Computed values

PBEsol predicts that tetragonal FeCo₄Al₅ in P4/mmm has an electronic density of states near the Fermi level (within about 0.4 eV) of 0.567 states/eV per atom, a spin polarisation in the vicinity of the Fermi level of -15.59 % and a maximum local spin moment of 0.389 Bohr magnetons. HSE06 predicts that a neutral V vacancy (site 2 of 3) in HfV3O8 in Cm (36-atom cell) has an electronic density of states near the Fermi level (within about 0.4 eV) of 0.000 states/eV per atom, a net spin magnetization integrated over the cell of 4 Bohr magnetons and a maximum local spin moment of 0.847 Bohr magnetons. OFR2 gives Vac_{Rh}[0] in tetragonal Rh₂InSi in P4/mmm (calculated in a cell of 32 atoms) an electronic density of states near the Fermi level (within about 0.4 eV) of 0.351 states/eV per atom. r2SCAN predicts that Zn substituting for Al (site 4 of 5) in La2AgAl7 in P4mm (1 in 28) has an electronic density of states near the Fermi level (within about 0.4 eV) of 0.304 states/eV per atom. r2SCAN+rVV10 gives Mo_{Sn} in α-SnO in P4/nmm (1/16 substitution) an electronic density of states near the Fermi level (within about 0.4 eV) of 0.079 states/eV per atom, a spin polarisation in the vicinity of the Fermi level of 70.90 % and a net spin magnetization integrated over the cell of 3.938 Bohr magnetons. HSE06 gives P substituting for N (site 1 of 3) in ScHf4N5 in C2/m (1 in 15) an electronic density of states near the Fermi level (within about 0.4 eV) of 0.232 states/eV per atom. HISS gives Ni_{Mn} in orthorhombic MnFe₄B₂P in Fmmm (1/4 substitution) an electronic density of states near the Fermi level (within about 0.4 eV) of 0.233 states/eV per atom, a spin polarisation in the vicinity of the Fermi level of -22.47 %, a net spin magnetization integrated over the cell of 47.21 Bohr magnetons and a maximum local spin moment of 3.281 Bohr magnetons. optPBE-vdW predicts that 2H-TaS₂ has an electronic density of states near the Fermi level (within about 0.4 eV) of 0.640 states/eV per atom. AM05 gives a neutral Ag vacancy in Pd4Ag in R-3m (35-atom cell) an electronic density of states near the Fermi level (within about 0.4 eV) of 1.518 states/eV per atom. vdW-DF-cx predicts that a neutral Pd-on-Sn antisite in ZrPdSn in P63/mmc (36-atom cell) has an electronic density of states near the Fermi level (within about 0.4 eV) of 0.559 states/eV per atom. PBEsol gives Vac_{Rh}[0] in tetragonal Sr₂Rh₂GeSi in P4mm (calculated in a cell of 24 atoms) an electronic density of states near the Fermi level (within about 0.4 eV) of 0.594 states/eV per atom. HISS predicts that Cl_{S} (site 2 of 2) in monoclinic Y₄GaAsS₂ in P2/m (1/8 substitution) has an electronic density of states near the Fermi level (within about 0.4 eV) of 0.201 states/eV per atom.